Calculated properties

amorphous InGaZnO4 of low density (5.53 g/cm³), Ga atom (bonded to 4 O; 3.29 Å from the defect) at interstitial H (charge -1; as H on metal; nearest metals Zn at 1.7 Å, Zn at 1.7 Å, Ga at 3.3 Å, Zn at 3.5 Å and In at 3.7 Å) / LAK on r²SCAN geometries (remark: such values missed their lab check; a learned potential made the glass; usually not the lowest form at this charge) / ⁷¹Ga C_Q 17.8 MHz